Simulation summary

| Compound | Symmetry | Method | Remark | Enthalpy of formation [eV atom⁻¹] |
|---|---|---|---|---|
| trigonal Ti3VC2P2 | P-3m1 | HSE06 | doubtful: it includes the strain energy of another functional's geometry | -1.09 |
| FeCu7 | Fm-3m | vdW-DF2 | not the ground state; doubtful: it includes the strain energy of another functional's geometry | 0.18 |